Simulation summary

Crystal; Case; Theory; Remark; I_IR per cell (in-plane, x + y) [km/mol]
amorphous SiO2 with 4.1 OH per nm²; band of the symmetric C-H stretch of CH3 bonded to N (2 modes per cell) at the reacting site before the step O-H* + (O)2Hf(NEtMe)2* → (O)3Hf(NEtMe)* + HNEtMe (earlier: Hf(NEtMe)4 binds at O-H and loses NEtMe as HNEtMe, then the grafted group loses NEtMe as HNEtMe to another O-H), 1.5 nm² cell; DFT-PBEsol; "not checked against measurements; one small patch, and a learned potential made the glass; rough, from few k-points"; 74